Compound & Symmetry & Theory & Remark & Energy of formation [eV per atom] \\
\hline
WMoSiGe3 & Cm & PBEsol & - & -0.22 \\
hexagonal YPt$_3$B$_2$ & No. 191 & PBEsol & - & -0.61 \\
monoclinic Sr$_2$SbSnAs & No. 11 & r²SCAN & - & -0.95 \\
trigonal CsNaZrF$_6$ & No. 149 & PBEsol & - & -3.40 \\
rhombohedral Ga$_2$Al$_2$P$_3$Sb & No. 160 & r²SCAN & - & -0.45 \\
Al4Ga2Sb5As & R3 & PBEsol & - & -0.16 \\
tetragonal V$_2$WRh & No. 123 & PBEsol & - & -0.20 \\
ScPtSn & F-43m & WC & - & -1.00 \\
tetragonal Zr$_2$AuZn & No. 99 & PBEsol & - & -0.37 \\
orthorhombic Ti$_5$Ga & No. 65 & PBEsol & - & -0.22 \\
MgZnZr6O2 & Fm-3m & MACE-MPA-0 (machine-learned potential) & - & -1.14 \\
CsBaHgSb & F-43m & LDA & - & -0.62 \\
rhombohedral Pb$_2$Zn$_2$S$_3$Se & No. 166 & AM05 & doubtful: it includes the strain energy of another functional's geometry & -0.40 \\
tetragonal NbZn$_2$Al$_3$ & No. 123 & TM & doubtful: the cell isn't fully relaxed & -0.07 \\
monoclinic Hf$_2$ZrS$_2$Te$_3$Se & No. 8 & PET-MAD-S 1.6 (machine-learned potential) & doubtful: it includes the strain energy of another functional's geometry & -1.38 \\
monoclinic SrPb$_5$S$_6$ & No. 12 & HSE06 & - & -0.86 \\
tetragonal AuCuHgSiS$_4$ & No. 82 & HSE06 & - & -0.39 \\
hexagonal MnGa$_2$Al$_6$ & No. 189 & r²SCAN & - & -0.01 \\
orthorhombic Zr$_2$AuGa & No. 65 & MS-PBEl & - & -0.62 \\
YScGe2O7 & C2 & HSE06 & - & -2.71 \\
trigonal SnSSe & No. 164 & r2SCAN+D3(BJ) & - & -0.51 \\
Cu4HgO5 & I4/m & HSE06 & - & -0.14 \\
tetragonal In$_5$PAs$_4$ & No. 82 & PET-OMAD-S (machine-learned potential) & - & -0.20 \\
CrPb2 & P6422 & PET-OMat-S (machine-learned potential) & - & 0.52 \\